{"formula": "SiH2I2 adsorbed on Ru/Si-terminated CsCl-type RuSi(110) precovered with 14.4 Si per nm²", "case": "0.97 nm² cell", "xc": "optB88-vdW//rev-vdW-DF2", "remark": "the same calculation in rev-vdW-DF2 missed its lab check on clean surfaces", "adsorbate binding energy (negative = attractive) [eV]": -0.66}
{"formula": "low-density a-InGaZnO4 model with ρ = 5.24 g·cm⁻³", "case": "In atom (neighbours O at 2.05, 2.12, 2.23 and 2.26 Å; nearest metal Ga at 3.11 Å; 2.0 Å from the defect) with the most spin in its sphere at an O vacancy with one H 3.9 Å away (charge 0; as H on metal; the missing O was bonded to 1 In, 2 Ga and 1 Zn; the metals nearest to the vacant site are In at 2.0 Å, Zn at 2.3 Å, Zn at 2.4 Å, In at 2.6 Å and Zn at 3.5 Å)", "xc": "LAK on r2SCAN geometries", "remark": "not checked against measurements; a learned potential made the glass; it may ionize in a larger cell; the isotropic part lacks core polarization; this form is never the stable one in HSE06", "isotropic part of the ¹¹⁵In hyperfine tensor [MHz]": 3376, "¹¹⁵In hyperfine coupling tensor principal component (smallest in magnitude) [MHz]": 3307, "principal hyperfine parameter Aii of ¹¹⁵In (second largest in magnitude) [MHz]": 3313, "largest-magnitude principal value of the ¹¹⁵In hyperfine tensor [MHz]": 3507}
{"formula": "Si dangling bond (backed by three O) with Sb in place of the Si near the interface of nitrided SiO2 on Si(001)", "case": "5.9 Å into the amorphous SiO2 from interface 1", "xc": "HSE06", "remark": "one site in one model; shallow levels aren't counted", "stable charge state throughout the Si band gap [e]": 0.00}
{"formula": "the reaction Ru(cymene)(chd)* → Ru(cyclo[C(CH(CH2)(CH3))CHCHC(CH3)CHCH])(chd)* + H* on Ru(10-15) precovered with 5.9 CO per nm²", "case": "1.69 nm² cell, chd: 1,3-cyclohexadiene, cymene: p-cymene", "xc": "optB88-vdW//rev-vdW-DF2", "remark": "the same calculation in rev-vdW-DF2 missed its lab check on clean surfaces' barriers; an adsorbate's ring lies on the surface, and has nearly left its metal", "ETS − EIS, with the adsorbed reactant as initial state [eV]": 0.99}
{"formula": "heavily Nb-doped In2O3 (Ia-3) with 1.56% substitution on the In sublattice (4.8×10²⁰ cm⁻³)", "case": "periodic array of neutral dopants, site beside 6 O, at the undoped r2SCAN lattice, site symmetry 2, no spin-orbit coupling", "xc": "LAK on r2SCAN geometries", "remark": "not checked against measurements", "valence band edge shift due to doping (lowest split component) [eV]": -0.197, "spectral weight (SW) of the lowest of the levels split from the top of the valence band [%]": 20, "energy of the second-lowest VBM-derived level in the doped crystal relative to the undoped VBM [eV]": -0.001, "SW of the 2nd-lowest VBM sublevel [%]": 75}
{"formula": "reaction of Si(OH)3-OH with H3PO4 in water that breaks the Si-O bond", "case": "2 further explicit waters, etchant at 1 mol/L, an alternative to the lowest path found, associative path", "xc": "DLPNO-CCSD(T)/CBS//B3LYP-D4 plus ωB97M-V/SMD solvation", "remark": "this method missed its lab check", "effective activation Gibbs energy at 25 °C (maximum rise above the lowest preceding minimum, reactants included) [kJ/mol]": 61.7}
{"formula": "corundum (aluminum oxide)", "case": "Be(Al) defect, charge +1, spin 1, about C1 symmetry, nucleus: O with 3 Al at 1.81 to 1.86 Å, 2.63 Å from the atom with the most spin", "xc": "PBEsol on HSE06 geometries", "¹⁷O isotropic hyperfine coupling constant [MHz]": -5.08, "¹⁷O anisotropic hfi parameter (A∥ − a)/2 [MHz]": -7.61, "e²qQ/h for ¹⁷O [MHz]": 2.43, "net spin within the atom's Voronoi cell [electrons]": 0.129}
{"formula": "amorphous phase of In-Ga-Zn-O with 1:3:6 cation stoichiometry", "case": "In atom (bonded to 5 O; 2.97 Å from the defect) at interstitial H (charge +1; as a hydroxyl; nearest metals Ga at 2.5 Å, Zn at 2.6 Å, In at 3.0 Å, Zn at 3.0 Å and Zn at 3.1 Å)", "xc": "LAK on r2SCAN geometries", "remark": "such values missed their lab check, which had only other elements; a learned potential made the glass", "¹¹⁵In C_Q [MHz]": 458}